At the PET-OMat-S (machine-learned potential) level, orthorhombic Al6As4BiSb in C222 shows a bulk modulus B of 57 GPa.
At the EAM (force field) level, a (110)-oriented surface of body-centered cubic V (10.5-Å-thick slab) shows a γ_surf of 2.12 J/m2. Experiment gives V (bcc, Im-3m) a mean surface energy of 2.5 J/m².
According to LDA, rhombohedral InGaSe2 in R3m (remark: without LO-TO splitting) has a highest phonon wavenumber at q = 0 (without LO–TO splitting) of 274 cm-1.
According to r²SCAN, Al(Si) in Si (substituted fraction x = 1/54) (remark: doubtful) has a cell spin magnetic moment of 0.250 μB and a highest spin magnetic moment among all atomic sites of 0.012 μB.
According to GGA-PBE, the (010) surface of Y2Sc3N5 in Immm (7.0 Å film) has an E_vac − E_CBM of 3.10 eV.
At the r²SCAN level, a (010)-oriented film of TiPtSi2 (~9 Å thick, indexed on the ordered crystal's axes, outermost Si replaced by Al) shows a work function Φ of 4.61 eV.
According to GGA-PBEsol, a 2D sheet of Ta3Br6Cl2 has an enthalpy of formation of -1.06 eV atom⁻¹.
According to PBE+D3, a 2D sheet of berndtite (SnS2) in P-3m1 (1 layer thick) has a cleavage energy E_cl of 0.33 J/m2.